Simulation summary

r²SCAN+SOC gives Ta2Pd (100) (#69) (film thickness 12.7 Å) a density of states within about 0.2 eV of the Fermi energy of 0.835 states/eV per atom. optB88-vdW gives V5Mo (110) (#12) (film thickness 11.0 Å) a density of states within about 0.2 eV of the Fermi energy of 1.484 states/eV per atom. DFT-PBEsol predicts that the (110) surface of HfPd2Au (P4/mmm) (12.1 Å film) has a density of states within about 0.2 eV of the Fermi energy of 0.405 states/eV per atom. DFT-r2SCAN predicts that the (010) surface of InAlBSb3 (Imm2) (8.3 Å film) has a density of states within about 0.2 eV of the Fermi energy of 0.110 states/eV per atom. mTASK gives Nb2PdAl3 (10-10) (#194) (film thickness 13.5 Å) a density of states within about 0.2 eV of the Fermi energy of 0.469 states/eV per atom. r²SCAN-L gives Ag5Al (10-10) (#189) (film thickness 17.1 Å) a density of states within about 0.2 eV of the Fermi energy of 0.313 states/eV per atom. DFT-HSE06 predicts that Ti2In (001) (#63) (film thickness 12.0 Å) has a density of states within about 0.2 eV of the Fermi energy of 0.874 states/eV per atom. DFT-PBEsol gives HfRhCuZn (#216) a density of states within about 0.2 eV of the Fermi energy of 0.647 states/eV per atom, a Fermi-surface average of vF of 4.663 10⁵ m/s, a GH of 26.64 GPa, a modulus of elasticity (Hill average) of 75.90 GPa, a C11 of 180.2 GPa and a C12 of 162.0 GPa. DFT (LDA) gives Sc2Ni2In (100) (#127) (film thickness 7.1 Å) (remark: doubtful) a density of states within about 0.2 eV of the Fermi energy of 0.757 states/eV per atom. WC gives ScPd4Au5 (001) (#2) (film thickness 18.2 Å) a density of states within about 0.2 eV of the Fermi energy of 0.332 states/eV per atom. DFT (LDA) gives In2GaTe3 (100) (#139) (film thickness 4.3 Å) a density of states within about 0.2 eV of the Fermi energy of 0.413 states/eV per atom. DFT-HSE06 gives HfZrCSi (110) (#123) (film thickness 5.0 Å) a density of states within about 0.2 eV of the Fermi energy of 0.144 states/eV per atom. DFT (LDA) gives HfZr2N (11-20) (#166) (film thickness 9.6 Å) a density of states within about 0.2 eV of the Fermi energy of 1.135 states/eV per atom. r²SCAN+rVV10 predicts that Nb6FeAs2 (10-10) (#189) (film thickness 12.2 Å) has a density of states within about 0.2 eV of the Fermi energy of 0.707 states/eV per atom. DFT-r2SCAN gives SrIrZnSn (R3m) a density of states within about 0.2 eV of the Fermi energy of 0.283 states/eV per atom and a Fermi-surface average of vF of 6.240 10⁵ m/s. N12 gives Zr2Al3 (100) (#43) (film thickness 4.8 Å) a density of states within about 0.2 eV of the Fermi energy of 0.952 states/eV per atom. DFT-HSE06 gives a (100)-oriented film of RuRh8 (≈8-Å-thick layer, film plane {110} in the underlying cubic frame, outermost Rh exchanged for Au) (remark: doubtful) a density of states within about 0.2 eV of the Fermi energy of 0.943 states/eV per atom. OFR2 predicts that Ag2Al (#129) (remark: doubtful) has a density of states within about 0.2 eV of the Fermi energy of 0.303 states/eV per atom. mTASK predicts that ScFe4Si2 (001) (#136) (film thickness 9.3 Å) has a density of states within about 0.2 eV of the Fermi energy of 0.546 states/eV per atom, a spin polarization near the Fermi level of -21.65 % and a maximum spin magnetic moment on a single atom of 2.914 μ_B. WC predicts that a (010)-oriented film of ScZrZn3 (thickness ≈ 13 Å, indices referred to the ordered cell, Mg substituted for the outermost Sc) has a density of states within about 0.2 eV of the Fermi energy of 0.621 states/eV per atom. DFT-PBEsol gives the (001) surface of NiAu2Sn4 (C2/m) (17.3 Å film) a density of states within about 0.2 eV of the Fermi energy of 0.431 states/eV per atom. DFT-r2SCAN predicts that the (10-10) surface of Co3Zn (R-3m) (5.8 Å film) has a density of states within about 0.2 eV of the Fermi energy of 0.687 states/eV per atom, a spin polarization near the Fermi level of -56.85 % and a maximum spin magnetic moment on a single atom of 2.051 μ_B. rMS-RPBEl gives SrPt2SnAs (010) (#11) (film thickness 8.9 Å) a density of states within about 0.2 eV of the Fermi energy of 0.496 states/eV per atom. DFT-HSE06 gives NbW4Mo (11-20) (#156) (film thickness 6.7 Å) (remark: doubtful) a density of states within about 0.2 eV of the Fermi energy of 0.644 states/eV per atom.